Calculated properties

With r2SCAN, we obtain for substitutional gallium paired with hydrogen in an interstitial position in Si-I (charge-state-specific ground-state geometry) a lowest principal value of the elastic dipole (positive if it expands the crystal) (charge 0) of 5.8 eV, a middle principal value of the elastic dipole (positive if it expands the crystal) (charge 0) of 6.0 eV and a highest principal value of the elastic dipole (positive if it expands the crystal) (charge 0) of 8.9 eV.

Calculations on fluorine incorporated on the carbon sublattice paired with a silicon vacancy defect in 4H-SiC (charge-state-specific ground-state geometry) with DD-r²SCAN (remark: not checked against measurements) yield a lowest principal value of the elastic dipole (positive if it expands the crystal) (charge 0) of 0.8 eV, a middle principal value of the elastic dipole (positive if it expands the crystal) (charge 0) of 6.0 eV and a highest principal value of the elastic dipole (positive if it expands the crystal) (charge 0) of 8.6 eV.

With DD-r²SCAN, we obtain for Li on Zn's site next to Zn on Ga's site in InGaZnO4 in P2/m (with its cations ordered, in its lowest form at each charge) (remark: the supercell may bias an open shell's anisotropy; not checked against measurements) a lowest principal value of the elastic dipole (positive if it expands the crystal) (charge -1, Fermi level at the valence band top) of 0.2 eV, a middle principal value of the elastic dipole (positive if it expands the crystal) (charge -1, Fermi level at the valence band top) of 2.4 eV and a highest principal value of the elastic dipole (positive if it expands the crystal) (charge -1, Fermi level at the valence band top) of 2.9 eV.

With HSE06, we obtain for boron incorporated on the aluminum sublattice paired with a nitrogen vacancy defect in wurtzite AlN in P63mc, no. 186 (charge-state-specific ground-state geometry) (remark: not checked against measurements) a lowest principal value of the elastic dipole (positive if it expands the crystal) (charge +1, Fermi level at the valence band top) of -19.6 eV, a middle principal value of the elastic dipole (positive if it expands the crystal) (charge +1, Fermi level at the valence band top) of -12.7 eV and a highest principal value of the elastic dipole (positive if it expands the crystal) (charge +1, Fermi level at the valence band top) of -2.0 eV.

With r2SCAN, we obtain for carbon incorporated on the oxygen sublattice paired with an oxygen vacancy defect in cubic Sc2O3 in Ia-3, no. 206 (minimum-energy geometry along the jump path) (remark: a rival form or path lies close; not checked against measurements) a lowest principal value of the elastic dipole (positive if it expands the crystal) (charge 0) of -10.0 eV, a middle principal value of the elastic dipole (positive if it expands the crystal) (charge 0) of 2.0 eV and a highest principal value of the elastic dipole (positive if it expands the crystal) (charge 0) of 6.8 eV.

Calculations on Li on C's site in C in Fd-3m (in its lowest form at each charge) with r2SCAN (remark: the spin is unsure) yield a lowest principal value of the elastic dipole (positive if it expands the crystal) (charge 0) of 15.8 eV, a middle principal value of the elastic dipole (positive if it expands the crystal) (charge 0) of 16.4 eV and a highest principal value of the elastic dipole (positive if it expands the crystal) (charge 0) of 17.0 eV.

Calculations on cobalt in an interstitial position in ZrHfO4 in Pc, no. 7 (atomically ordered alloy, minimum-energy site along the migration pathway) with PBEsol (remark: a rival form or path lies close; the supercell may bias an open shell's anisotropy; not checked against measurements) yield a lowest principal value of the elastic dipole (positive if it expands the crystal) (charge +3, Fermi level at the valence band top) of 10.9 eV, a middle principal value of the elastic dipole (positive if it expands the crystal) (charge +3, Fermi level at the valence band top) of 12.9 eV and a highest principal value of the elastic dipole (positive if it expands the crystal) (charge +3, Fermi level at the valence band top) of 31.7 eV.

With r2SCAN, we obtain for oxygen incorporated on the nitrogen sublattice in beta-Si3N4 (charge-state-specific ground-state geometry) (remark: a doubtful state; not checked against measurements) a lowest principal value of the elastic dipole (positive if it expands the crystal) (charge -1, Fermi level at the valence band top) of -2.9 eV, a middle principal value of the elastic dipole (positive if it expands the crystal) (charge -1, Fermi level at the valence band top) of 1.0 eV and a highest principal value of the elastic dipole (positive if it expands the crystal) (charge -1, Fermi level at the valence band top) of 10.2 eV.

Calculations on silicon incorporated on the yttrium sublattice paired with an oxygen vacancy defect in cubic Y2O3 in Ia-3, no. 206 (charge-state-specific ground-state geometry) with HSE06 (remark: not checked against measurements) yield a lowest principal value of the elastic dipole (positive if it expands the crystal) (charge +1, Fermi level at the valence band top) of -11.3 eV, a middle principal value of the elastic dipole (positive if it expands the crystal) (charge +1, Fermi level at the valence band top) of -7.4 eV and a highest principal value of the elastic dipole (positive if it expands the crystal) (charge +1, Fermi level at the valence band top) of -6.0 eV.

Calculations on Mg on Ga's site next to a vacancy of N in wurtzite GaN in P63mc (in its lowest form at each charge) with HSE06 (remark: not checked against measurements) yield a lowest principal value of the elastic dipole (positive if it expands the crystal) (charge 0) of 0.6 eV, a middle principal value of the elastic dipole (positive if it expands the crystal) (charge 0) of 0.6 eV and a highest principal value of the elastic dipole (positive if it expands the crystal) (charge 0) of 0.9 eV.

Calculations on hafnium incorporated on the aluminum sublattice in alpha-Al2O3 (charge-state-specific ground-state geometry) with HSE06 (remark: not checked against measurements) yield a lowest principal value of the elastic dipole (positive if it expands the crystal) (charge -1, Fermi level at the valence band top) of 14.9 eV, a middle principal value of the elastic dipole (positive if it expands the crystal) (charge -1, Fermi level at the valence band top) of 34.3 eV and a highest principal value of the elastic dipole (positive if it expands the crystal) (charge -1, Fermi level at the valence band top) of 34.3 eV.

With RPBE, we obtain for Ga on Ti's site in α-Ti in P63/mmc (remark: the same calculation in PBEsol missed its lab check) a lowest principal value of the elastic dipole (positive if it expands the crystal) of -2.7 eV, a middle principal value of the elastic dipole (positive if it expands the crystal) of -2.7 eV and a highest principal value of the elastic dipole (positive if it expands the crystal) of -1.5 eV.